First-principles data

1. As1 Ge2 Sb1 Te5 (P3m1): r2SCAN+rVV10 (remark: doubtful: the gap is so narrow that the bands may be crossed or inverted) calculated bandgap energy 0.10 eV
2. cubic perovskite SrMoO3: r2SCAN lowest zone-center optical phonon frequency (negative if imaginary) 115.3 cm⁻¹
3. In4PAs2Sb (Amm2), +2.25% shear strain between [001] and [100]: PBEsol mean nearest-neighbor separation 2.615 angstrom, minimum first-shell distance around As 2.611 angstrom, longest As–neighbour distance in the first coordination sphere 2.691 angstrom
4. Ag1 In1 O2 (R-3m), on the lattice of NaInO2: LDA (remark: doubtful) electronic density of states near the Fermi level (within about 0.2 eV) 0.101 states/eV per atom